First-principles data

Within r2SCAN+rVV10, the etch step (*N)2ZrF2 + HF(g) → (*N)ZrF3 + *NH (HF breaking the Zr-N back bond; once the site has reacted with 1 HF; Zr in place of the reacting Si atom; the site also has a dative bond to *NH; the site also has a dative bond to *NH2) on β-Si3N4(0001) with 6.0 NH2 and 6.0 NH per nm² (1.50 nm² cell) is found to have a Zr–F distance of the newly created bond at the product geometry of 1.98 angstrom and a N–H distance of the newly created bond at the product geometry of 1.02 angstrom.